the gas-phase reaction InMe2(OiPr) → InHMe2 + Me2CO was studied in CCSD(T)//PBE0-D3(BJ) (remark: not checked against measurements), where its activation enthalpy at 298 K (one step) equals 103.5 kJ/mol. the gas-phase protolysis Ni(acac)2 + HCl → Ni(acac)Cl + Hacac (Hacac: acetylacetone (enol), acac: acetylacetonate) was studied in PW6B95-D3(BJ)//ωB97X-D3(BJ) (ωB97X-V for some structures) (remark: the same calculation in ωB97M-V missed its lab check on activation energies; the saddle lies below the separated products; a ground state's spin is unsure), where its activation enthalpy at 298 K (from separated reactants, triplet path) equals -12.0 kJ/mol.